First-principles data

| Formula | Method | Size of the imaginary frequency along the reaction coordinate at the transition state [1/cm] | Breaking C-H bond length in the transition state [Å] | Breaking Mo-N bond length in the transition state [Å] | Forming Mo-H bond length in the transition state [Å] |
|---|---|---|---|---|---|
| gas-phase reaction Mo(NtBu)2(NMe2)2 → Mo(NtBu)2H(NMe2) + MeN=CH2 | PBE0-D3(BJ) | 226 | 1.799 | 2.424 | 1.792 |